First-principles data

| Compound | Case | Method | Remark | C_Q (e²qQ/h) of ¹⁷O [MHz] | EFG tensor asymmetry |
|---|---|---|---|---|---|
| InGaZnO₄ quenched into the amorphous state at 3 K ps⁻¹ | O atom (bonded to 1 In, 1 Ga and 1 Zn; 3.48 Å from the defect) at an O vacancy holding one H (charge -1; as H on metal; the missing O was bonded to 2 In and 1 Zn; nearest metals Zn at 1.4 Å, Ga at 1.5 Å, In at 2.4 Å, Zn at 2.9 Å and Zn at 3.5 Å) | r2SCAN meta-GGA | such values missed their lab check; a learned potential made the glass; metals trap two of the electrons, and in HSE06 such forms are almost never as stable as charge +1 | 5.18 | 0.28 |